{"compound": "the gas-phase reaction NiCl2(OH2) → NiCl2 + H2O", "method": "CCSD(T)//PBE0-D3(BJ)", "remark": "the program warned about an electronic state", "bond dissociation enthalpy at 298 K [kJ/mol]": 76.4}
{"compound": "gas-phase reaction In(OAc)3 → In(OAc)2 + OAc", "method": "CCSD(T)//PBE0-D3(BJ)", "remark": "not checked against measurements; the program warned about an electronic state", "bond dissociation enthalpy at 298 K [kJ/mol]": 412.0}
{"compound": "gas-phase reaction Y(OAc)3 → Y(OAc)2 + OAc", "method": "CCSD(T)//PBE0-D3(BJ)", "remark": "not checked against measurements; the program warned about an electronic state", "bond dissociation enthalpy at 298 K [kJ/mol]": 605.3}